Mo(N(CH3)2)4 adsorbed on Si-terminated tetragonal MoSi2(112) precovered with 19.4 Mo per nm² (1.65 nm² of surface per periodic cell) was studied in optB88-vdW//rev-vdW-DF2 (remark: the same calculation in rev-vdW-DF2 missed its lab check on clean surfaces), where its adsorption energy (negative values indicate binding) equals -5.18 eV.
Within r2SCAN+rVV10, a single Zr atom adsorbed on monolayer 1T-SnS₂ (remark: this method missed its lab check on metal adatoms; may depend on the cell and k-mesh) is found to have an E_ads (vs. isolated atom, negative = bound) of -6.183 eV.